Calculated properties

We ran r2SCAN with HSE06 band edges on a bromine-on-selenium substitution (Br_Se) in Fe1 Sb1 Se1 [P2_1/c] and found that its emission width at 300 K (hole capture at charge 0) is 0.20 eV.